Computed values

crystal  symmetry  functional  result  measured
stannite Cu2ZnSiTe4  I-42m  r²SCAN  formation energy -0.23 eV/atom  -
Y2PtGe  P2_1/m, No. 11  r²SCAN  density 8.09 g/cm³; energy above competing phases -13 meV/atom; cohesive energy 5.64 eV/atom; states at Fermi level 0.18 per eV per atom  -
YNbO2(SeO3)2  Cmce  r²SCAN  volume 13.6 Å³/atom  -
Zn3GaO3N(01-11) surface  P3m1, No. 156  r²SCAN  surface energy 1.71 J/m2  -
Mg2ZrO4  C2/m  HSE06  computed least direct gap 5.57 eV; computed band gap with spin-orbit coupling 5.57 eV  -
SmAlGe2O7  P21/c  HSE06  volume 12.0 Å³/atom  -
BaMgO2  P4/mmm, No. 123  r²SCAN  bulk modulus 93 GPa  -
Ca3AlN3  P2_1/c, No. 14  r²SCAN  volume 14.5 Å³/atom  -
Cs2Au2SnS4  Fddd, No. 70  HSE06  computed band gap 2.99 eV  -
ErPdZn  P-62m  r²SCAN  volume 18.9 Å³/atom  -
Cd3TeO6  P2_1/c, No. 14  r²SCAN  volume 12.6 Å³/atom  -
Pd6Au5As  P4mm, No. 99  r²SCAN  bulk modulus 162 GPa  -
Ba7La16Cu4MgPt4O40  P1, No. 1  r2SCAN+U  computed band gap 1.55 eV  -
Cd8Ga8AsP7S8  P1  r2SCANh  net magnetic moment 0.00 μB/atom  -
N2S3O5  P2_1/c, No. 14  r2SCAN+rVV10  formation energy -0.60 eV/atom  -
NaFeTi3O8  Cm  r2SCAN+U  density 4.00 g/cm³; energy above competing phases 1 meV/atom  NaFeTi3O8 (freudenbergite, C2/m): density 3.97 g/cm³ (calculated from X-ray cell)